First-principles data

β-Si₃N₄(0001) slab capped with 6.0 NH₂/nm² and 6.0 NH/nm², etch step (*N)SiF3 + H2S(g) → *NH + SiF3(SH)(g) (H2S breaking the last Si-N back bond; once the site has reacted with 2 HF; the site also has a dative bond), A_cell = 1.50 nm²; HSE06-D3(BJ)//r2SCAN+rVV10 with a CCSD(T) cluster correction (remark: r2SCAN+rVV10 missed its lab check on barriers; other bonds change too; the reference surface relaxed to a lower form); forward barrier from the adsorbed state 1.42 eV; transition-state energy relative to the separated reactants 1.07 eV; reverse barrier from the adsorbed products 1.47 eV; overall energy barrier (largest increase from any state to a subsequent one, including desorption) 1.42 eV
H-terminated Ge(110) except at the reaction site, reaction I* + H* → HI(g) (recombinative desorption) at two bonded surface atoms (Ge-I and Sn-H), in-plane supercell area 1.36 nm²; RPBE//r2SCAN+rVV10 (remark: r2SCAN+rVV10 missed its lab check on barriers); activation energy barrier (Ea) 1.29 eV; reverse barrier from the adsorbed products 0.11 eV; overall energy barrier including desorption (largest rise from any state to a later one) 1.29 eV
α-cristobalite SiO₂(101) slab with 4.9 single Si–OH groups per square nanometer of surface, reaction O-SiH3* + AcOH → O-SiH2(OAc)* + H2 (co-reactant's ligand exchange; following O-H* + SiH3(NiPr2) → O-SiH3* + HNiPr2; the grafted Si is bonded to one O of the surface), A_cell = 1.63 nm²; HSE06-D3(BJ)//r2SCAN+rVV10 with a ωB97M-V cluster correction (remark: r2SCAN+rVV10 missed its lab check on barriers); forward barrier from the adsorbed state 1.29 eV; transition-state energy relative to the separated reactants 0.44 eV; reverse barrier from the adsorbed products 1.59 eV
clean TiN(100), reaction SiH2(NHtBu)2 → SiH2(NHtBu)* + NHtBu* (dissociative adsorption), in-plane supercell area 1.16 nm²; RPBE//r2SCAN+rVV10 (remark: r2SCAN+rVV10 missed its lab check on barriers; a higher saddle may lie on the way; its electronic state is in doubt; the saddle may be that of another motion); Ea (relative to the adsorbed state) 1.16 eV; transition-state energy relative to the separated reactants 1.28 eV; reverse activation energy 0.13 eV; maximum uphill energy along the reaction pathway, from any state to any later one 1.28 eV
one-SH-one-H-per-dimer Ge(100)-(2×1) with all SH on the same side of the row, etch step (*Ge)2(*GeH)Ge(SH) + HF(g) + HF(g) → (*Ge)2GeF(SH) + *GeH2 + HF(g) (HF breaking the Ge-Ge dimer bond, with a second HF as the proton's relay), site atom Ge initially bonded to S (2.26 Å) and three Ge (2.45, 2.46, 2.50 Å), 1.28 nm² supercell; HSE06-D3(BJ)//r2SCAN+rVV10 with a ωB97M-V cluster correction (remark: r2SCAN+rVV10 missed its lab check on barriers; the relay never takes the proton); activation energy Ea, referenced to the adsorbed state 1.80 eV; transition-state energy relative to the separated reactants 0.96 eV; reverse barrier from the adsorbed products 1.81 eV
H-covered Si(110), reaction H* + H* → H2(g) (recombinative desorption) at two top atoms that face each other across a trough (Si-H and Si-H), 1.25 nm² cell; rev-vdW-DF2//r2SCAN+rVV10 (remark: r2SCAN+rVV10 missed its lab check on barriers); activation energy barrier (Ea) 2.30 eV; reverse barrier from the adsorbed products 0.10 eV
Si₀.₅Ge₀.₅(100)(2×1) with two H per dimer (one on each atom), etch step (*Ge)SiH3 + *Ge-H → *Ge + *Ge + SiH4(g) (SiH4 leaving, with a neighbour's H; once the site has reacted with 2 H2), four-coordinate Si site, Si-H = 1.48/1.48/1.49 Å and Si-Ge = 2.39 Å in the initial state, 2.39 Å bond dissociates, 1.22 nm² periodic cell; HSE06-D3(BJ)//r2SCAN+rVV10 (remark: r2SCAN+rVV10 missed its lab check on barriers; one random arrangement of the alloy); activation energy barrier 1.57 eV
(0001) surface of α-Al₂O₃, hydroxylated with 15.3 bridging OH per nm², reaction O-H* + Ga(NMe2)3 → O-Ga(NMe2)2* + HNMe2 (first ligand exchange), A_cell = 1.37 nm²; HSE06-D3(BJ)//r2SCAN+rVV10 (remark: r2SCAN+rVV10 missed its lab check on barriers; a lower path may exist); forward barrier from the adsorbed state 0.66 eV; transition-state energy relative to the separated reactants -1.12 eV